r²SCAN run on CaY2ScS4 [P2/m, No. 10] (remark: metallic, and in good metals electrons carry most of the heat) finished: B/G = 1.62, longitudinal sound velocity vL = 6.42 km/s, transverse sound velocity = 3.73 km/s, Debye velocity = 4.14 km/s, Debye temperature = 450 K, κL,min = 1.0 W/m-K
r²SCAN run on Ti2VPtC [P4/mmm, No. 123] finished: worst-axis resistivity scaling figure of merit ρ0 × λ = 23.2 ×10⁻¹⁶ Ω m²
r2SCAN+rVV10 shifted to the HSE06 gap run on KAgYBr5 [C2/c, No. 15] finished: direct absorption onset at α = 1 μm⁻¹ = 4.54 eV, theoretical offset of the absorption onset above the band gap = 0.18 eV, direct absorption onset at α = 10 μm⁻¹ = 4.81 eV, coefficient of direct absorption for 589 nm light = 0.00 per μm, ideal PCE at 0.5 μm absorber thickness (direct transitions only) = 0.0 %
r²SCAN run on Hf2ZrZn [P4mm] finished: elastic tensor component C11 = 179 GPa, elastic tensor component C12 = 54.3 GPa, elastic tensor component C13 = 95.3 GPa, elastic tensor component C33 = 133 GPa, elastic tensor component C44 = 84.6 GPa, elastic tensor component C66 = 43.8 GPa
r2SCAN+rVV10 run on BaNiAs [Pnma, No. 62] finished: Fermi-level DOS projected onto Ba 5d orbitals (per eV per Ba atom) = 0.61, Fermi-level DOS projected onto Ni 3d orbitals (per eV per Ni atom) = 0.99, Fermi-level DOS projected onto As 4s orbitals (per eV per As atom) = 0.018, Fermi-level DOS projected onto As 4p orbitals (per eV per As atom) = 0.60
r2SCAN+rVV10 run on Eu3InO [Pm-3m, No. 221] finished: ΔHf = -1.57 eV atom⁻¹
r²SCAN run on YNi2Ga [P6_3/mmc, No. 194] finished: ΔHf = -0.55 eV atom⁻¹
r2SCAN+rVV10 run on cubic N2O4 finished: E(VB) − E(VB−1) = 0.00 eV
r2SCAN+U run on Fe7O8 [P-1] finished: elastic tensor component C24 = 1.4 GPa, elastic tensor component C25 = 5.9 GPa, elastic tensor component C26 = -2.7 GPa, elastic tensor component C34 = 5.5 GPa, elastic tensor component C35 = 9.9 GPa, elastic tensor component C36 = -0.5 GPa
r2SCAN+rVV10 run on C17H7BrMnNO4 [P-1] finished: theoretical minimum vertical gap between the valence and conduction bands = 2.50 eV
r²SCAN run on Ni3Zn2In [P4/mmm, No. 123] finished: nearest-neighbour bond length d(Ni–Zn) = 2.48 angstrom, nearest-neighbour bond length d(Ni–In) = 2.70 angstrom
r²SCAN run on Sr2ZnRhO6 [R-3, No. 148] finished: ab-plane effective electron mass = 1.9 m₀, electron effective mass along the c axis = 1.5 m₀
r²SCAN run on ErCuAs2 [P4/nmm, No. 129] finished: DOS at the Fermi level = 0.19 per eV per atom
r2SCAN+U run on Na4MgNi4O10 [P1] finished: average electron effective mass = 2.00 m₀
r2SCAN+U run on SrMo2(PO4)3 [P-1, No. 2] finished: mh* (31° from a*) = 9.9 m₀, effective hole mass along a direction 29 degrees from the crystallographic b axis = 38 m₀
r²SCAN run on Hf2Co3Ir [R-3m, No. 166] finished: ε2^inter(0.5 eV) = 65, ε2^inter(0.75 eV) = 52, ε2^inter(1 eV) = 53, ε2^inter(1.25 eV) = 36, ε2^inter(1.5 eV) = 32, ε2^inter(2 eV) = 30